DFT results

- dissociation of adsorbed HI into adsorbed H and I on Ir(111) with 2.9 preadsorbed CH2CHCH2 per nm², surface cell area 1.03 nm²: harmonic transition-state theory on r2SCAN+rVV10//rev-vdW-DF2 (remark: the same calculation in rev-vdW-DF2 missed its lab check on clean surfaces' barriers; no saddle, as the path falls straight to the products) lg(k_rev/s⁻¹) at 300 °C, site-normalised, unit coverages -3.4
- layered hexagonal (held flat) ZnO with Sc on 8.33% of the cation sites and compensating vacancies on 4.17% of the cation sites, stress-free, one quasi-random Zn42Sc4O48 cell: DFT (LDA) cell parameter a 3.385 Å, cell length c 4.428 Å
- the second transition state in the aqueous oxidation of the Ga-P bond of Ga(OH)2(H2O)-PH2 (a cluster model of GaP) by H2O2, no further explicit waters, etchant at 1 mol/L, multistep oxidation; at this point: 3 H transfers: B3LYP-D4/C-PCM length of the Ga–P bond to the leaving group 2.366 Å, imaginary-mode frequency ν_i (magnitude) 1127 cm-1
- gas-phase abstraction Pt(MeCp)(CH3)3 + CF3 → Pt(cyclo[C(CH2)CHCHCHCH])(CH3)3 + CHF3: transition-state theory with Eckart tunneling on ωB97M-V//ωB97X-D3(BJ) (remark: not checked against measurements) log10 of the per-collision reaction probability at 100 °C in the high-pressure limit -8.0, log10 of the per-collision reaction probability at 200 °C in the high-pressure limit -7.5, log10 of the per-collision reaction probability at 300 °C in the high-pressure limit -7.1, log10 of the per-collision reaction probability at 400 °C in the high-pressure limit -6.8
- antipolar o-Hf0.5Zr0.5O2 (210) film (Pbca, freestanding, 8 cation layers thick), Miller indices referred to a 10.0 × 5.2 × 5.1 Å cell, alternating Hf and Zr planes, 3 H2O adsorbed per 73 Å² cell on each surface: r2SCAN+rVV10 (remark: this method missed its lab check) surface energy (mean of both faces, relative to the crystal and free H2O at 0 K) 0.66 J/m^2, adsorption energy per H2O relative to the bare film (negative if favorable) -1.998 eV
- (Ca, W) co-doped monoclinic ZrO2 (P21/c) with 3.12% Ca and 3.12% W on the cation sites, no applied stress, one SQS realization with cell contents Zr30CaWO64: r2SCAN+rVV10 density ρ 5.908 g/cm3, effective polar-mode frequency 343 cm-1
- cubic yttrium oxide (Ia-3), cobalt substituting for yttrium, 6-fold O-coordinated Y site, mean distance 2.28 Å, total magnetic moment 3 μB for q = -1 and 2 μB for q = -2, metastable configuration for q = -1: r2SCAN + one-dimensional multiphonon theory with HSE06 coupling (remark: a real capture probably passes through an excited state; one vibration describes it poorly; the carrier changes its orbital on the way; from an extrapolated curve; such values missed their lab check badly, and real capture can be far faster) direct multiphonon electron capture cross-section at room temperature, charge state -1 1e-18 cm²
- monoclinic zirconia (P21/c), osmium substituting for zirconium, charge 0, spin 1, about C1 symmetry, nucleus: O with 3 Zr at 2.07 to 2.15 Å, 2.81 Å from the atom with the most spin: r2SCAN on HSE06 geometries (remark: in a test radical the isotropic part was over 25% off the all-electron value) Fermi contact hyperfine coupling a_iso of ¹⁷O -8.26 MHz, anisotropic ¹⁷O hyperfine coupling constant b (A∥ = a + 2b) -2.27 MHz